Simulation summary

According to r2SCAN meta-GGA, Pd6SiGe2 (space group P-6) (remark: doubtful: it includes the strain energy of another functional's geometry) has a ΔE_mix vs. P31m Pd2Ge and P31m Pd2Si of 4.116 meV atom⁻¹.